First-principles data

formula & case & theory & remark & ²³Na nuclear quadrupole coupling constant [MHz] & Voronoi spin population of the atom [electrons] \\
\hline
zincite (ZnO) & sodium–sodium complex (Na$_{\mathrm{Zn}}$–Na$_{\mathrm{Zn}}$), charge -1, spin 1/2, about Cs symmetry, nucleus: Na with 4 O at 2.14 to 2.27 Å, part of the defect, 2.27 Å from the atom with the most spin & PBEsol on HSE06 geometries & another electronic state than HSE06's & 2.73 & 0.000 \\